Computed values

Cu(111) with 1.1×10¹⁴ F/cm² on its terrace, etch step *CuF + *F → CuF2(g) (the Cu is an adatom, and takes F from the terrace), 0.88 nm² slab cell by r²SCAN+rVV10 -> Cu-F separation at the saddle point (bond formed in the reaction) 2.12 angstrom, Cu–F separation at the saddle point (shortest of 3 bonds broken in the reaction) 2.61 angstrom, length of the longest of 3 scissile Cu-F bonds in the transition-state geometry 4.65 angstrom, lower bound on the imaginary frequency of the transition state 73 cm-1